MgZnF4 (Cmmm); HSE06@PBE; calculated band gap 7.72 eV
ScAuGe (P63mc); DFT (PBEsol) (remark: doubtful); average DOS within approximately ±0.2 eV of the Fermi level 0.182 states/eV per atom
InFe3O4Cl4, sheet; RPBE (remark: not the ground state; doubtful); average DOS within approximately ±0.4 eV of the Fermi level 0.390 states/eV per atom; spin polarization P close to the Fermi level -51.04 %
KFeTe2 (C2/c), under +3% of biaxial strain in the (010) plane; DFT (PBE); lattice parameter a 8.035 Å; b 12.45 Å; lattice constant c 6.110 Å
In, film, in (111) orientation,, about 10 Å thick; PBE+SOC; calculated band gap 0.00 eV
Nb2CrFe(110) surface (P4/mmm), 6.5 Å film; DFT (PBEsol); mean NN distance 2.563 Å; geometric slab thickness excluding atomic radii 4.404 Å; minimum interatomic distance 2.466 Å
ordered Sn0.75Si0.25O2 (Pmmm); MACE-MPA-0+D3(BJ) (machine-learned potential); volume 11.3 Å3/atom
BiSbTe3 (R3m), 2D slab, 2 layers; r2SCAN+rVV10 (remark: doubtful); ionisation energy 5.13 eV
CoAgSi4 (R-3m), (11-20) surface, 5.7 Å film; DFT (PBEsol); calculated band gap 0.00 eV
TiNbGe4 (F222); PET-OMAD-S (machine-learned potential); softest optical mode frequency at q = 0 (negative if unstable) 106.8 cm^-1
SnF2 (P4_12_12); HSE06@PBE; calculated band gap 4.15 eV
ordered Hf0.25Zr0.5Ti0.25N (R3m); revPBE; average DOS within approximately ±0.4 eV of the Fermi level 0.352 states/eV per atom